Computed values

Formula & Symmetry & Case & Method & Result \\
\hline
Hg4Zn2S3Te3 & #6 & - & GGA-PBE & calculated band gap 0.00 eV \\
PdAl2 & #225 & (111)-oriented surface, 17.2 Å film & MS2 & work function 4.15 eV \\